Simulation summary

- Cu2O(100) with 5.6 bridging OH per nm² (a model of copper's native oxide) versus amorphous SiO2 with 4.1 OH per nm², initial uptake of bis(cyclopentadienyl)dimethylhafnium with no inhibitor, precursor at 10 Pa: transition-state theory on rev-vdW-DF2//r2SCAN+rVV10 (no better than guessing on published processes) (remark: this method missed its lab check on sticking probabilities; first steps on ideal surfaces, not a film's selectivity; one patch of a glass that a learned potential made; the slab has a lower form; this approach missed its lab check on selectivity) decades of uptake selectivity, oxidised Cu over SiO₂, at 150 °C -3.4, decades of uptake selectivity, oxidised Cu over SiO₂, at 250 °C -4.0, decades of uptake selectivity, oxidised Cu over SiO₂, at 350 °C -4.0